Crystal & Space group & System & Method & Remark & Result \\
\hline
triclinic C$_6$H$_6$N$_4$O$_2$ & P$\bar{1}$ & under biaxial strain of +1% in the (100) plane & HSE06+D3(BJ) & doubtful & hole mass (harmonic mean over directions) 5.012 m_e \\
monoclinic GaSbO$_4$ & C2/m & - & r²SCAN & doubtful & hole mass (harmonic mean over directions) 6.184 m_e \\
rhombohedral Pb$_7$Se$_3$Te$_4$ & R$\bar{3}$m & +1.6% strain along the [0001] axis, no transverse cell relaxation & PBEsol & - & hole mass (harmonic mean over directions) 0.110 m_e; energy relative to the unstrained cell 1.644 meV/atom; uniaxial stress, positive in tension 1.077 GPa \\
rhombohedral Zn$_6$MgSe$_5$Te$_2$ & R3m & under biaxial strain of +0.8% in the (0001) plane & r²SCAN & - & hole mass (harmonic mean over directions) 0.395 m_e; energy relative to the unstrained cell 1.024 meV/atom; mean in-plane stress, positive in tension 0.878 GPa \\
triclinic C$_4$H$_8$N$_3$O$_4$P & P1 & - & PBEsol+D3(BJ) & doubtful & hole mass (harmonic mean over directions) 5.697 m_e \\
trigonal Li$_2$Mg$_2$Sr$_3$As$_4$ & P$\bar{3}$m1 & - & r²SCAN+rVV10 & - & hole mass (harmonic mean over directions) 0.345 m_e \\
triclinic C$_2$ClNO & P$\bar{1}$ & 0.5 GPa & GLLB-SC & doubtful & hole mass (harmonic mean over directions) 5.521 m_e \\
InGaTeS & R3m & Cm order with 100% unlike pairs & LDA & - & hole mass (harmonic mean over directions) 0.358 m_e \\
monoclinic C$_9$H$_3$Cl$_2$NO$_2$S & C2/c & - & HSE06+D3 & doubtful & hole mass (harmonic mean over directions) 8.269 m_e \\
RbGaHf2O6 & P4/mmm & +3% biaxial strain in the (110) plane & PBEsol & doubtful & hole mass (harmonic mean over directions) 1.892 m_e \\
orthorhombic AuS$_2$Cl & C222$_1$ & +1% axial strain in the [100] direction & r²SCAN+D3(BJ) & doubtful: two programs disagree under rev-vdW-DF2 & hole mass (harmonic mean over directions) 0.815 m_e \\
tetragonal SnCd$_4$O$_5$ & I4 & - & SOGGA & - & hole mass (harmonic mean over directions) 1.116 m_e \\
monoclinic SnTi$_2$Pb$_3$O$_9$ & Cm & -4.5% axial strain in the [001] direction & r²SCAN & - & hole mass (harmonic mean over directions) 0.636 m_e; energy relative to the unstrained cell 20.11 meV/atom; uniaxial stress, positive in tension -10.91 GPa \\
cubic AlScBr$_6$ & Fm$\bar{3}$m & - & PBEsol+SOC & - & hole mass (harmonic mean over directions) 0.989 m_e \\
CaMoS4 & I41/a & - & rMS-RPBEl & - & hole mass (harmonic mean over directions) 1.257 m_e \\
tetragonal ZnPbSe$_2$ & I$\bar{4}$2d & - & PBEsol & - & hole mass (harmonic mean over directions) 1.129 m_e \\
CH7N7O4 & Pc & -3% biaxial strain in the (001) plane & LDA & doubtful & hole mass (harmonic mean over directions) 3.608 m_e \\
trigonal La$_2$STeH$_2$ & P$\bar{3}$m1 & +3% axial strain in the [1$\bar{1}$00] direction & r²SCAN & - & hole mass (harmonic mean over directions) 0.761 m_e; energy relative to the unstrained cell 6.580 meV/atom; uniaxial stress, positive in tension 3.395 GPa \\
rhombohedral AsIn$_2$AlO$_6$ & R3 & - & LDA & - & hole mass (harmonic mean over directions) 2.079 m_e \\
Co2Si-type Sr$_2$Ge & - & - & WC & - & hole mass (harmonic mean over directions) 0.204 m_e \\
C14H16N2Se6 & P-1 & at 4 GPa & HISS & doubtful & hole mass (harmonic mean over directions) 1.382 m_e \\
triclinic C$_{14}$H$_{12}$O$_8$S$_4$ & P$\bar{1}$ & 3 GPa & r²SCAN+D4 & - & hole mass (harmonic mean over directions) 2.228 m_e \\
La2YScO6 & P-6m2 & - & SOGGA & - & hole mass (harmonic mean over directions) 1.519 m_e \\
tetragonal MgC$_2$ & P4$_2$/mnm & under biaxial strain of +0.75% in the (110) plane & rSCAN & doubtful & hole mass (harmonic mean over directions) 1.433 m_e \\